Ba₂AgAl₇ [#115] was studied in r2SCAN, where its single-crystal elastic constant C11 equals 94.8 GPa, its single-crystal elastic constant C12 equals 21.9 GPa, its single-crystal elastic constant C13 equals 42.7 GPa, its single-crystal elastic constant C33 equals 93.1 GPa, its single-crystal elastic constant C44 equals 36.0 GPa and its single-crystal elastic constant C66 equals 33.0 GPa.

Within r2SCAN, Rb4U3O8(AsO4)2 [P21/m] is found to have a single-crystal elastic constant C46 of 4.7 GPa.

Within r²SCAN+rVV10, C₁₆H₁₂N₂O₆Zn [#2] is found to have a single-crystal elastic constant C45 of -1.2 GPa, a single-crystal elastic constant C46 of -0.1 GPa and a single-crystal elastic constant C56 of -1.8 GPa.

BaNiSi₂ [#59] was studied in r2SCAN, where its single-crystal elastic constant C11 equals 163 GPa, its single-crystal elastic constant C12 equals 64.9 GPa, its single-crystal elastic constant C13 equals 19.7 GPa, its single-crystal elastic constant C22 equals 129 GPa, its single-crystal elastic constant C23 equals 33.0 GPa and its single-crystal elastic constant C33 equals 120 GPa.

Within r²SCAN+rVV10, Ag2CdSnSe3S [Cm] is found to have a single-crystal elastic constant C46 of -0.2 GPa.

Ru₄Al₃P [#47] was studied in r2SCAN, where its single-crystal elastic constant C11 equals 435 GPa, its single-crystal elastic constant C12 equals 131 GPa, its single-crystal elastic constant C13 equals 142 GPa, its single-crystal elastic constant C22 equals 388 GPa, its single-crystal elastic constant C23 equals 158 GPa and its single-crystal elastic constant C33 equals 397 GPa.

Within r2SCAN, HfTi₃Si₄ [#6] is found to have a single-crystal elastic constant C46 of -3.3 GPa.

VWTe₄ [#8] was studied in r²SCAN+rVV10, where its single-crystal elastic constant C44 equals 41.3 GPa, its single-crystal elastic constant C55 equals 17.8 GPa, its single-crystal elastic constant C66 equals 33.2 GPa, its single-crystal elastic constant C15 equals 0.5 GPa, its single-crystal elastic constant C25 equals -2.1 GPa and its single-crystal elastic constant C35 equals -33.4 GPa.

Within r²SCAN+rVV10, Cs2Te3 [Cmc21] is found to have a single-crystal elastic constant C11 of 24.6 GPa, a single-crystal elastic constant C12 of 10.9 GPa, a single-crystal elastic constant C13 of 7.8 GPa, a single-crystal elastic constant C22 of 22.8 GPa, a single-crystal elastic constant C23 of 8.3 GPa and a single-crystal elastic constant C33 of 22.2 GPa.

MoCoGa [#107] was studied in r2SCAN, where its single-crystal elastic constant C11 equals 294 GPa, its single-crystal elastic constant C12 equals 114 GPa, its single-crystal elastic constant C13 equals 157 GPa, its single-crystal elastic constant C33 equals 271 GPa, its single-crystal elastic constant C44 equals 138 GPa and its single-crystal elastic constant C66 equals 94.0 GPa.

Within r2SCAN, IrSn₄ [#68] is found to have a single-crystal elastic constant C44 of 43.1 GPa, a single-crystal elastic constant C55 of 48.8 GPa and a single-crystal elastic constant C66 of 49.6 GPa.

Within r2SCAN, Ta6W5Rh [Immm] is found to have a single-crystal elastic constant C11 of 394 GPa, a single-crystal elastic constant C12 of 173 GPa, a single-crystal elastic constant C13 of 204 GPa, a single-crystal elastic constant C22 of 426 GPa, a single-crystal elastic constant C23 of 174 GPa and a single-crystal elastic constant C33 of 401 GPa.

HoAu₃Al₇ [#167] was studied in r2SCAN, where its single-crystal elastic constant C11 equals 185 GPa, its single-crystal elastic constant C12 equals 75.9 GPa, its single-crystal elastic constant C13 equals 67.7 GPa, its single-crystal elastic constant C33 equals 245 GPa, its single-crystal elastic constant C44 equals 82.8 GPa and its single-crystal elastic constant C14 equals -2.0 GPa.

Ni₆InSi [#123] was studied in r2SCAN, where its single-crystal elastic constant C11 equals 270 GPa, its single-crystal elastic constant C12 equals 161 GPa, its single-crystal elastic constant C13 equals 167 GPa, its single-crystal elastic constant C33 equals 259 GPa, its single-crystal elastic constant C44 equals 115 GPa and its single-crystal elastic constant C66 equals 120 GPa.

Within r2SCAN, La₂Cu₃Au [#69] is found to have a single-crystal elastic constant C11 of 85.5 GPa, a single-crystal elastic constant C12 of 56.1 GPa, a single-crystal elastic constant C13 of 55.1 GPa, a single-crystal elastic constant C22 of 118 GPa, a single-crystal elastic constant C23 of 87.9 GPa and a single-crystal elastic constant C33 of 118 GPa.

Within r2SCAN, CuInGa₂ [#63] is found to have a single-crystal elastic constant C44 of 15.0 GPa, a single-crystal elastic constant C55 of 19.5 GPa and a single-crystal elastic constant C66 of 3.3 GPa.